Computed values

- otherwise H-passivated Ge(001)-2×1 surface, reaction Si2H5* + H* → SiH2* + SiH4(g) (elimination from an adsorbed fragment; the group's SiH3 leaves with the other site's H, and its Si atom bonds to that site) at the two atoms of one dimer (Ge-Si2H5 and Ge-H), surface cell area 2.56 nm²: r2SCAN+rVV10 interatomic distance of the newly created Si-Ge bond in the reaction product 2.36 angstrom